DFT results

[r²SCAN+U and HSE06] Mn3O8Ta2 (#88): static permittivity = 65.5
[r²SCAN and r²SCAN+rVV10] C4H5LiO6 (#4): static permittivity = 4.0
[r²SCAN] Ba4InNbO8 (#65): static permittivity = 25.9
[r²SCAN+rVV10 and HSE06] F2MnS6 (#12): static permittivity = 7.1
[r²SCAN and r²SCAN+rVV10] BaAg2SnSe2S2 (C2): static permittivity = 12.2
[r²SCAN and r²SCAN+rVV10] HfMo2O8 (#164): static permittivity = 10.7
[r²SCAN and r²SCAN+rVV10] BaCa2As2 (P-3m1): static permittivity = 13.5
[r²SCAN] half-Heusler PtSnTi: static permittivity = 23.9
[r²SCAN] KLiSO4 (P31c): static permittivity = 5.2
[r²SCAN and r²SCAN+rVV10] HfTe5 (#8): static permittivity = 80.2
[r²SCAN] BiCuOSe (#129): static permittivity = 104.0
[r²SCAN+U and HSE06] Ba2FeNbO6 (#225): static permittivity = 64.5
[r²SCAN and PBEsol+U] AgAuCr2Se4 (#187): static permittivity = 12.4
[r²SCAN] NaSmTiO4 (P4/nmm): static permittivity = 24.9
[r²SCAN] FNZr (#14): static permittivity = 21.0
[r²SCAN+rVV10 and HSE06] IMnSbSe2 (#12): static permittivity = 30.0